DFT results

## ReSeTe, sheet
GGA-PBEsol results
vacuum work function: 3.71 eV

## FeI2, two-dimensional crystal
GGA-PBE results
vacuum work function: 4.98 eV

## NbWSe4, two-dimensional crystal
r²SCAN results
vacuum work function: 5.48 eV

## TaNb2O6, two-dimensional crystal
GGA-PBE results
vacuum work function: 5.29 eV

## HfSTe, two-dimensional crystal, biaxially strained in plane by +1%
WC results
remark: doubtful
vacuum work function: 4.70 eV

## ZrSnSe4, two-dimensional crystal, +1% uniaxial strain along the shortest lattice vector
GGA-PBEsol results
vacuum work function: 5.86 eV

## NbWS4, two-dimensional crystal
r²SCAN results
vacuum work function: 6.07 eV

## WSSe, two-dimensional crystal
LDA results
remark: doubtful
vacuum work function: 5.07 eV

## TiSnS2Se2, sheet
GGA-PBE results
remark: doubtful
vacuum work function: 5.77 eV

## TaSe2, two-dimensional crystal, +0.75% uniaxial strain along the shortest lattice vector
r²SCAN results
vacuum work function: 5.55 eV

## CuO, sheet, on the lattice of SnO
LDA results
vacuum work function: 5.14 eV

## NbO2, two-dimensional crystal, uniaxially strained by +1.6% along a shortest lattice vector, transverse dimensions unchanged
GGA-PBEsol results
remark: doubtful: the cells may differ in a second way, such as a distortion that only some of them made, so their differences needn't come from the stated change
vacuum work function: 7.04 eV

## Ga2Se2Te, two-dimensional crystal
r²SCAN results
vacuum work function: 5.41 eV

## Zr2P2ClBr, sheet, -2% biaxial strain in its plane
AM05 results
remark: doubtful
vacuum work function: 3.77 eV

## Au2Te2Se, two-dimensional crystal, lattice parameters set to Bi2Te2Se values
HSE06 results
remark: doubtful: this k-mesh is coarse for a metal
vacuum work function: 5.01 eV

## VSnSe4, sheet
GGA-PBE results
vacuum work function: 5.32 eV

## PdTaNbS6, two-dimensional crystal
GGA-PBEsol results
vacuum work function: 5.61 eV

## TiSnSe4, two-dimensional crystal, biaxially strained in plane by -1.6%
GGA-PBE results
vacuum work function: 5.68 eV

## Mn2AsPTe6, two-dimensional crystal
r²SCAN+rVV10 results
remark: doubtful
vacuum work function: 4.33 eV

## PdNb2Te6, two-dimensional crystal, biaxially strained in plane by -0.75%
r²SCAN results
vacuum work function: 4.82 eV

## HfTe2, two-dimensional crystal
GGA-PBE results
vacuum work function: 4.75 eV

## Ge2SSe3, two-dimensional crystal
GGA-PBEsol results
vacuum work function: 5.65 eV

## Sn2HfTe4Se2, two-dimensional crystal
r²SCAN results
vacuum work function: 5.43 eV

## NbSe2, two-dimensional crystal, biaxially strained in plane by +3.6%
SCAN results
vacuum work function: 5.75 eV

## VSe2, sheet, +1.5% uniaxial strain along a shortest lattice vector
GGA-PBE results
vacuum work function: 5.01 eV

## NbS2, two-dimensional crystal, +3% in-plane uniaxial strain perpendicular to the shortest lattice vector
GGA-PBE results
vacuum work function: 6.10 eV

## CoMoS2Se2, sheet, +3% uniaxial strain in its plane, at right angles to a shortest lattice vector, other dimensions held
GGA-PBEsol results
vacuum work function: 4.97 eV

## MgSiS3, two-dimensional crystal
GGA-PBE results
remark: doubtful
vacuum work function: 4.88 eV

## GeSb2Se4, two-dimensional crystal, in-plane uniaxial ε = +2%, ⊥ shortest lattice translation, other dimensions kept constant
GGA-PBE results
remark: doubtful
vacuum work function: 4.91 eV

## NiO, two-dimensional crystal, biaxially strained in plane by -0.75%
LDA results
vacuum work function: 5.35 eV

## TiMoS2Se2, two-dimensional crystal
GGA-PBEsol results
vacuum work function: 5.18 eV

## TiOBr, sheet
r²SCAN+rVV10 results
vacuum work function: 4.85 eV